Task: estimate the PBE result for Mg_Sc in La3ScGe3 [P-6m2, no. 187] (on 1 of 4 sublattice sites).
Answer: density of states within about 0.4 eV of the Fermi energy 0.602 states/eV per atom

Task: estimate the WC result for TiWO5 [Pmn21].
Answer: density of states within about 0.4 eV of the Fermi energy 0.003 states/eV per atom

Q: What does PBE give for Al_Ta in 1T-tantalum diselenide (11.1% Al-doped, under -3% (0001) epitaxial strain)?
A: The density of states within about 0.4 eV of the Fermi energy is 0.476 states/eV per atom.

Task: estimate the PBE result for MgAl2 [Cmcm, no. 63].
Answer: density of states within about 0.4 eV of the Fermi energy 0.426 states/eV per atom

Task: estimate the vdW-DF-cx result for TiNb2CN2 [P-3m1, no. 164].
Answer: density of states within about 0.4 eV of the Fermi energy 0.428 states/eV per atom

Q: What does PBEsol give for PtIr3Ge2Si2 [Pm, no. 6]?
A: The density of states within about 0.4 eV of the Fermi energy is 0.285 states/eV per atom.

Task: estimate the PBEsol result for Al_Si in NiSi (nickel monosilicide) [Pmmn, no. 59] (6.25% Al substitution).
Answer: density of states within about 0.4 eV of the Fermi energy 0.250 states/eV per atom

Task: estimate the GFN1-xTB (tight binding) result for W2MoReS8 [Pmm2, no. 25] (remark: doubtful: it relaxed to a cell whose proportions differ from the given one's by over 8%).
Answer: density of states within about 0.4 eV of the Fermi energy 0.216 states/eV per atom